{"compound": "As1 Ga3 P1 Sb1 (11-20)", "space_group": "P3m1", "system": "8.1 Å thin film", "method": "PBE", "remark": "doubtful: it includes the strain energy of another functional's geometry", "specific surface energy [J/m2]": 0.45}
{"compound": "GaAl2N2As", "space_group": "P21", "system": "(100) surface, 15.5 Å film", "method": "PBE+D3(BJ)", "remark": "doubtful: it includes the strain energy of another functional's geometry", "specific surface energy [J/m2]": 1.16}
{"compound": "NbCo3", "space_group": "P63/mmc", "system": "(10-10) surface, 9.0 Å film", "method": "PET-OMat-S (machine-learned potential)", "specific surface energy [J/m2]": 2.47}
{"compound": "Ge2 Pt1 (010)", "space_group": "Pnnm", "system": "9.3 Å thin film", "method": "revPBE", "remark": "doubtful: it includes the strain energy of another functional's geometry", "specific surface energy [J/m2]": 1.07}
{"compound": "N5 Nb3 (001)", "space_group": "Cmcm", "system": "5.2 Å thin film", "method": "PW91", "remark": "doubtful: it includes the strain energy of another functional's geometry", "specific surface energy [J/m2]": 1.55}
{"compound": "Mo1 P2 (100)", "space_group": "C2/m", "system": "3.7 Å thin film", "method": "LDA", "remark": "doubtful: it includes the strain energy of another functional's geometry", "specific surface energy [J/m2]": 1.77}
{"compound": "NiFe", "space_group": "R-3m", "system": "(11-20) surface, 6.3 Å film", "method": "r2SCAN", "remark": "doubtful: it includes the strain energy of another functional's geometry", "specific surface energy [J/m2]": 2.26}
{"compound": "Ge3 Pb1 Si2 Sn6 (100)", "space_group": "C2", "system": "6.6 Å thin film", "method": "PBE", "specific surface energy [J/m2]": 0.63}